Computed values

Compound; Case; Method; Remark; ε(+4/+3) above the valence band of orthorhombic-phase Hf0.5Zr0.5O2 [eV]; ε(+3/+2) above the valence band of orthorhombic-phase Hf0.5Zr0.5O2 [eV]
O vacancy with added 2 H near the interface of orthorhombic Hf0.5Zr0.5O2(100) on amorphous SiO2; 0.7 Å deep in the o-phase Hf0.5Zr0.5O2, relative to interface 1; TASK; "one site in one model; a metastable level in HSE06; the passivant doesn't stay bonded at the defect; its depth differs with its charge; the same calculation in HSE06 missed its lab check"; 3.08; 0.78